Computed values

Compound & Space group & System & Functional & Formation enthalpy [eV] \\
\hline
Ge2 N8 Si3 Sn1 & R-3m & V_N^{0} defect (next to 1 Ge and 3 Si), pure-element reservoirs, 28-atom supercell & DFT (r2SCAN) & 3.90 \\